Calculated properties

* interstitial H near the interface of Si3N4 on GaN(1-100), 4.6 Å into the amorphous Si3N4 from interface 2, bonded to 1 N at charge +1, bonded to 1 Si at charge -1: HSE06 (remark: one site in one model; a metastable level; this method missed its lab check) (0/-1) charge transition level above the VBM of GaN 1.60 eV, (0/-1) charge transition level below the CBM of GaN 1.61 eV, thermodynamic transition level ε(0/-1) relative to the valence band maximum of amorphous Si3N4 0.67 eV, thermodynamic transition level (0/-1), energy below the conduction band minimum of amorphous Si3N4 3.78 eV
* pristine Mo(110) slab, band of the rock of NH2 bonded to two Mo (one mode per cell) at the reacting site before the step NH2* → NH* + H* (earlier: NH2 is adsorbed alone), 1.1 nm² cell: PBEsol (remark: not checked against measurements) infrared intensity per cell for polarization perpendicular to the surface 0.0 km/mol
* AlSc [Pm-3m, no. 221], Sc-site Hf (Hf_{Sc}), rich limits set by the pure elements or spontaneous vacancies, ignoring other compounds: PBEsol on r2SCAN geometries (remark: not checked against measurements) Hf impurity formation energy in the Sc-rich limit, referenced to bulk Hf 0.49 eV, Hf impurity formation energy in the Al-rich limit, referenced to bulk Hf -0.44 eV
* H-terminated Si(001)-(2×1) except at the reaction site, reaction GeH3* + H* → GeH2* + H2(g) (elimination from an adsorbed fragment; the group's H leaves with the other site's H) at the two atoms of one dimer (Ge-GeH3 and Ge-H), 2.36 nm² cell: HSE06-D3(BJ)//r2SCAN+rVV10 with a ωB97M-V cluster correction (remark: not checked against measurements; the path ends above the lowest product, and the step's own rise may be far lower; the path's product lies well above the lowest) maximum uphill energy along the full pathway through desorption, from any state to any later one 2.41 eV